First-principles data

- trigonal Au2Cu3InSn6(10-10) [P-3m1, no. 164], 7.4 Å film: HSE12 (remark: doubtful) density of electronic states g(E) within roughly 0.2 eV on either side of the Fermi level 0.271 states/eV per atom
- trigonal TaWCo4(10-10) [P-3m1, no. 164], 8.1 Å film: r2SCAN meta-GGA density of electronic states g(E) within roughly 0.2 eV on either side of the Fermi level 1.286 states/eV per atom
- SrLa2Sn2 [P4/mbm], (100) surface, 4.5 Å film: HSE06 hybrid DFT density of electronic states g(E) within roughly 0.2 eV on either side of the Fermi level 0.835 states/eV per atom
- rhombohedral Zr2GaN(11-20) [R3m, no. 160], 4.8 Å film: r2SCAN meta-GGA density of electronic states g(E) within roughly 0.2 eV on either side of the Fermi level 0.635 states/eV per atom
- orthorhombic HfPt3Pd4 [Immm, no. 71]: BEEF-vdW density of electronic states g(E) within roughly 0.2 eV on either side of the Fermi level 0.859 states/eV per atom
- Co2Al5 [R-3m]: DFT (PBEsol) density of electronic states g(E) within roughly 0.2 eV on either side of the Fermi level 0.579 states/eV per atom, DOS spin polarization near EF -14.13 %, largest single-site spin moment (m_max) 0.567 μB
- NiAs-type IrSb(11-20), 12.0 Å film: HSE06 hybrid DFT density of electronic states g(E) within roughly 0.2 eV on either side of the Fermi level 0.314 states/eV per atom
- tetragonal Mg4Rh5Ge(110) [P4/mmm, no. 123], 6.5 Å film: DFT (PBEsol) density of electronic states g(E) within roughly 0.2 eV on either side of the Fermi level 0.887 states/eV per atom
- ZrCu2In, (110) film, about 9 Å thick, with Ag for the outermost Cu: DFT (PBEsol) (remark: doubtful) density of electronic states g(E) within roughly 0.2 eV on either side of the Fermi level 0.526 states/eV per atom
- rhombohedral YZrHCl(11-20) [R3m, no. 160], 3.5 Å film: DFT (PBEsol) density of electronic states g(E) within roughly 0.2 eV on either side of the Fermi level 1.063 states/eV per atom
- orthorhombic TaNb2Mo3(010) [Amm2, no. 38], 9.6 Å film: r2SCAN meta-GGA density of electronic states g(E) within roughly 0.2 eV on either side of the Fermi level 0.979 states/eV per atom
- orthorhombic CoGe(001) [Pnma, no. 62], 12.1 Å film: DFT-LDA density of electronic states g(E) within roughly 0.2 eV on either side of the Fermi level 0.780 states/eV per atom
- MgRuO4, (001) film, about 8 Å thick ({101} on the underlying tetragonal axes): DFT (PBEsol) density of electronic states g(E) within roughly 0.2 eV on either side of the Fermi level 0.849 states/eV per atom
- hexagonal NbV2(10-10) [P63/mmc, no. 194], 8.7 Å film: r2SCAN+SOC density of electronic states g(E) within roughly 0.2 eV on either side of the Fermi level 1.129 states/eV per atom
- VNiGa2 [P4/mmm]: DFT (PBEsol) density of electronic states g(E) within roughly 0.2 eV on either side of the Fermi level 0.530 states/eV per atom, average Fermi velocity 3.415 10⁵ m/s, shear modulus (VRH average) 66.46 GPa, modulus of elasticity (Hill average) 176.7 GPa, C11 270.0 GPa, C12 94.34 GPa
- tetragonal V4MoPt5(110) [P4/mmm, no. 123], 7.6 Å film: r2SCAN meta-GGA density of electronic states g(E) within roughly 0.2 eV on either side of the Fermi level 1.086 states/eV per atom